First-principles data

According to B3LYP-D4/C-PCM with no outer waters, the uncharged aqueous species [Hg(CH$_2$N$_5$)$_2$(H$_2$O)$_2$] (distorted seesaw, singlet, ligand bound by 2 ring N; ligand, in any protonation state: 5-aminotetrazolate) has a O-H bond length of the most positive H of 0.970 Å, a zero-point energy of 403.7 kJ/mol and a coordination number of Hg of 4.
At the HSE06 level, a pair made of a silicon-on-nitrogen antisite and a silicon-on-nitrogen antisite in β-trisilicon tetranitride (charge -1, spin 1/2, on the N site with 3 Si at a mean 1.73 Å and the N site with 3 Si at a mean 1.73 Å, about C1 symmetry, nucleus: Si with 3 N at 1.73 Å and 1 Si at 2.19 Å, 3.81 Å from the atom with the most spin) (remark: this charge is never the stable one; the isotropic part lacks core polarization) shows an isotropic ²⁹Si hyperfine coupling a of -36.9 MHz and an axial ²⁹Si hyperfine coupling b (A∥ = a + 2b) of -1.82 MHz.
According to optB88-vdW//rev-vdW-DF2, the reaction H2* → 2 H* on Al-terminated γ-TiAl(110) precovered with 8.8 H per nm² (supercell area of 1.37 nm²) (remark: not checked against measurements) has a reaction energy (each species adsorbed separately) of -0.35 eV.
According to r²SCAN, Si on Y's site in cubic Y2O3 (space group Ia-3) (on the Y site with 6 O neighbours at a mean 2.28 Å, net spin 0 μB at charge -1 and 1 μB at charge -2, in a metastable form at charge -1) (remark: it has rearranged away from the named sites; the host also self-traps holes; such barriers missed their lab check, and real ones can be far lower) has a Marcus capture barrier (hole capture at charge -2) of 2.33 eV.
At the PBEsol level, Ir on Ta's site at the 1/2⟨111⟩ 71° mixed dislocation in cubic elemental tantalum (Ta) (space group Im$\bar{3}$m, cubic) (Burgers vector b = 1/2⟨111⟩, ξ = ⟨111⟩, glide on (110), linear defect density of 1 per 8.5 Å) shows a distance from Ir to its nearest atom (in the bulk) of 2.80 Å and a Löwdin charge of Ir (in the bulk) of 0.33 e.
According to r²SCAN, Au on Si's site next to Ga on Si's site in diamond cubic Si (space group Fd-3m) (net spin 1 μB at charge +1 and 2 μB at charge 0) (remark: the spin is unsure) has a mass-weighted displacement ΔQ between the charge states (+1/0) of 1.02 amu^½ Å and a largest displacement of an atom between the charge states (+1/0) of 0.05 Å.
At the r²SCAN level, Au on Ge's site in α-quartz GeO2 (space group P3121) shows a Bader charge of the Au atom (defect charge +4) of 1.38 e, a Bader charge of the Au atom (defect charge +3) of 1.18 e, a Bader charge of the Au atom (defect charge 0) of 1.36 e, a Bader charge of the Au atom (defect charge -1) of 1.19 e and a Bader charge of the Au atom (defect charge -3) of 0.75 e.
At the PBEsol level, V at the Σ9 (114)[1-10] symmetric tilt grain boundary in bcc Mo (one solute atom per 0.84 nm²) (remark: the same calculation in r2SCAN missed its lab check) shows a segregation energy from a substitutional site in bulk Mo (negative if bound) (most stable site) of -0.12 eV.